Simulation summary

At the DFT-HSE06 level, a missing O atom paired with a Mg dopant on a Hf site in HfZrO4 (HZO) in Pc, monoclinic (at an O site coordinated by 2 Hf and 1 Zr (mean distance 2.11 Å), magnetic moment 1 μB in charge state -1 and 0 μB in charge state -2, metastable configuration in charge state -2) shows a double acceptor level (−/2−) above Ev of 4.79 eV and a double acceptor level (−/2−) below Ec of 0.83 eV. At the DFT-HSE06 level, a missing O atom paired with a F dopant on an O site in sapphire (aluminum oxide) (M_tot = 1 μ_B at q = +2, M_tot = 0 μ_B at q = +1) (remark: the pair isn't bound at some charges) shows a double donor level (2+/+) above Ev of 3.62 eV and a double donor level (2+/+) below Ec of 4.50 eV. According to DD-RSH-CAM + a hydrogenic model with r²SCAN's band mass, a Br dopant on a Se site in rhombohedral bismuth(III) selenide (at the 6c position, 3 × Bi at ⟨d⟩ = 2.85 Å) (remark: spin-orbit coupling matters here, and is left out; this method missed its lab check) has a donor level (+/0) above Ev of 0.75 eV and a donor level (+/0) below Ec of 0.00 eV. According to DFT-r2SCAN, a Pt dopant on a Ge site in rutile germania (lowest-energy configuration for each charge state) (remark: not checked against measurements) has a donor level (+/0) above Ev of 0.04 eV, a pressure coefficient of the (+1/0) charge transition level with respect to the valence band edge of 1 meV/GPa and a d[EC − ε(+1/0)]/dP of 50 meV/GPa.